{"formula": "β-Si3N4(0001) with 6.0 Si-H and 6.0 NH per nm²", "case": "Mo(CO)6 adsorbed, 1.50 nm² cell", "xc": "transition-state theory on ωB97M-V//r2SCAN+rVV10", "remark": "not checked against measurements", "log10 k_des (k_des in s⁻¹) for desorption of the intact molecule at 150 °C": 11.5, "log10 k_des (k_des in s⁻¹) for desorption of the intact molecule at 250 °C": 12.5}
{"formula": "gas-phase reaction Ba(OiPr)2 → Ba(OH)(OiPr) + propene", "xc": "ωB97M(2)//PBE0-D3(BJ)", "remark": "not checked against measurements", "reaction enthalpy at 298 K [kJ mol⁻¹]": 64.1}
{"formula": "clean Ru(0001)", "case": "inhibitor layer of C6H6 (bound by C6H6 → C6H6*), grafting density 0.6 molecules/nm², 1.57 nm² simulation cell", "xc": "transition-state theory on rev-vdW-DF2//r2SCAN+rVV10", "remark": "r2SCAN+rVV10 missed its lab check on layers' densities and losses", "log10 k_des (k_des in s⁻¹) for desorption of the intact molecule at 150 °C": -12.4, "log10 k_des (k_des in s⁻¹) for desorption of the intact molecule at 250 °C": -6.8, "log10 k_des (k_des in s⁻¹) for desorption of the intact molecule at 350 °C": -3.0, "log10 k_des (k_des in s⁻¹) for desorption of the intact molecule at 450 °C": -0.3}
{"formula": "Cl_O defect in a-In-Ga-Zn-O with a cation ratio of In:Ga:Zn = 10:1:1", "case": "at an O site originally bonded to In at 2.08 Å, Zn at 2.09 Å, In at 2.11 Å, In at 2.52 Å, Fermi level at the conduction band minimum, against ½Cl2 and ½O2", "xc": "DD-PBE0", "remark": "a learned potential made the glass; not checked against measurements; one site in one model; may include the glass's own relaxation", "E_f (q = +1) [eV]": 1.09}